Computed values

formula, symmetry, functional, result
tetragonal GaMg2PtSr, "I4mm, No. 107", r2SCAN, number of electrons in occupied 5d states per Pt atom 9.4; occupied Pt 5d band center relative to the Fermi level -3.14 eV; number of electrons in occupied 4s states per Ga atom 1.6; occupied Ga 4s band center relative to the Fermi level -6.19 eV; number of electrons in occupied 4p states per Ga atom 3.1; occupied Ga 4p band center relative to the Fermi level -1.90 eV
tetragonal Mg4Rh5V, "P4/mmm, No. 123", r2SCAN, mean combined spin moment of each V atom and the polarization it induces 0.52 Bohr magnetons